{"formula": "HfGe2", "sg": "Cmcm", "xc": "PBEsol", "near-Fermi-level density of states (DOS, window half-width ≈ 0.2 eV) [states/eV per atom]": 0.261}
{"formula": "orthorhombic tridymite (silica)", "sg": "C2221", "case": "(110) face, 8.7 Å film", "xc": "PBEsol", "surface energy [J/m²]": 1.10, "measured": "SiO2 (amorphous): mean surface energy 0.259 J/m² (296 K, surface enthalpy, dried precipitated silica gel, heat of solution calorimetry)"}
{"formula": "Al2AsSb", "sg": "P3m1", "case": "(11-20) face, 8.4 Å film", "xc": "HSE06@PBE", "computed band gap [eV]": 1.86}
{"formula": "HfZrN2", "sg": "Pmmn", "case": "(100) face, 4.7 Å film", "xc": "PBEsol", "vacuum work function [eV]": 3.74}
{"formula": "W2S3Se", "sg": "Pmn21", "case": "neutral S-on-Se antisite (S_Se), 24-atom cell", "xc": "HSE06@PBE", "computed widest DOS gap near the Fermi level EF [eV]": 1.385, "computed energy separation between the highest filled and lowest empty states [eV]": 1.385}
{"formula": "GaAlAsSb", "sg": "R3m", "case": "(11-20) face, 8.3 Å film", "xc": "PBE+D3(BJ)", "ionization energy [eV]": 4.88}
{"formula": "AlBN2", "sg": "P3m1", "case": "(11-20) face, 4.3 Å film", "xc": "HSE06@PBE", "conduction band minimum below the vacuum level [eV]": 2.65}
{"formula": "Hf2ZrS6", "sg": "P-3m1", "case": "S-site As (As_S) (site 1 of 3), 1 in 24", "xc": "vdW-DF-C09", "remark": "doubtful: the moment doesn't fit the electron count, so bands are partly filled on this k-mesh", "net μ_spin per cell [μB]": 0.706, "maximum atom-resolved spin moment [μB]": 0.278}
{"formula": "HfSTe", "sg": "P3m1", "case": "sheet, 5 layers", "xc": "LDA", "vacuum work function [eV]": 5.05}
{"formula": "MnP-type NiSi", "sg": "Pnma", "case": "(001) surface, 8.4 Å film", "xc": "AM05", "near-Fermi-level density of states (DOS, window half-width ≈ 0.2 eV) [states/eV per atom]": 0.471}
{"formula": "boron nitride", "sg": "P-6m2", "case": "two-dimensional (2D) nanosheet, 3 layers", "xc": "LDA", "energy of cleavage [J/m²]": 0.16}
{"formula": "Heusler LiAg2Sn", "sg": "Fm-3m", "case": "(110) face, 4.6 Å film", "xc": "PBEsol", "average nearest-neighbour interatomic distance [Å]": 2.771, "film thickness t from the outermost nuclear positions [Å]": 2.891, "shortest interatomic contact [Å]": 2.760}
{"formula": "Al3InAs4", "sg": "P-43m", "xc": "LDA", "ΔHf [eV/atom]": -0.40}
{"formula": "CdZn4Se5", "sg": "Cm", "case": "I substituting for Se (site 5 of 5), 1 in 15", "xc": "optB88-vdW", "remark": "doubtful: the moment doesn't fit the electron count, so bands are partly filled on this k-mesh", "net μ_spin per cell [μB]": 0.534, "maximum atom-resolved spin moment [μB]": 0.045}
{"formula": "MnFeNi6", "sg": "Fm-3m", "case": "Ni-site Co (Co_Ni), 1 in 24", "xc": "r2SCAN", "near-Fermi-level density of states (DOS, window half-width ≈ 0.4 eV) [states/eV per atom]": 0.529, "spin polarisation in the vicinity of the Fermi level [%]": -41.05, "net μ_spin per cell [μB]": 44.1, "maximum atom-resolved spin moment [μB]": 3.500}
{"formula": "Bi2Sb2S3Te3", "case": "Sb-site Hf (Hf_Sb) (site 1 of 2) in a sheet, 1 in 4", "xc": "PBE", "lattice parameter a [Å]": 4.277, "lattice parameter b [Å]": 7.248, "thickness between the outermost atoms [Å]": 7.123, "average distance from the impurity site to the 6 nearest atoms [Å]": 2.770, "relative change in area per atom [%]": 1.815}